Simulation summary

Cs2PaI4Br2 (C2/m) by r2SCAN+rVV10 -> Cs 5p orbital occupancy per atom 6.0, occupied Cs 5p band centre relative to the VBM -8.82 eV, Pa 6d orbital occupancy per atom 2.4, Pa 5f orbital occupancy per atom 1.8, occupied Pa 5f band centre relative to the VBM -1.07 eV, I 5p orbital occupancy per atom 5.4
hexagonal LaMgNi (#189) by r²SCAN -> La 5d orbital occupancy per atom 2.7, centroid of the occupied La 5d PDOS (E_F = 0) -1.82 eV, La 4f orbital occupancy per atom 0.2, centroid of the occupied La 4f PDOS (E_F = 0) -1.26 eV, Ni 3d orbital occupancy per atom 9.0, centroid of the occupied Ni 3d PDOS (E_F = 0) -1.66 eV